a mean-field microkinetic model on RPBE//rev-vdW-DF2 (worse than guessing on published processes) gives Mo deposition on an Mo(321) substrate by thermal ALD with sequential exposures to MoCl5 and then SiH4 (doses: 10 Pa for 2 s then 100 Pa for 10 s, with 5 s purges) (remark: this model missed its lab check; every site acts as a step edge in the model; some by-products' volatility is assumed; etching; that may be false, as this functional puts deposition too far uphill; etching may be this functional's error) a net Mo growth per cycle at 400 °C of -31000 atoms/nm².